DFT results

ordered Hf₀.₅Ti₀.₅ZrO in Cm | HSE06 (remark: doubtful: it includes the strain energy of another functional's geometry) | energy per atom referenced to the Pm-ordered phase with 46% unlike pairs -3.998 meV atom⁻¹
Co2 Fe2 Ni2 Pd1 in Cm, R3m chemical order, 0% hetero-pairs | WC (remark: doubtful: it includes the strain energy of another functional's geometry) | energy per atom referenced to the Pm-ordered phase with 46% unlike pairs -3.382 meV atom⁻¹
ScGaAl2N4 in P1 | HSE06 | energy per atom referenced to the Pm-ordered phase with 46% unlike pairs -2.686 meV atom⁻¹
Al2 N4 Sn1 Zn1 in Pm, Pm chemical order, 62% hetero-pairs | r2SCAN+D3(BJ) | energy per atom referenced to the Pm-ordered phase with 46% unlike pairs 0.124 meV atom⁻¹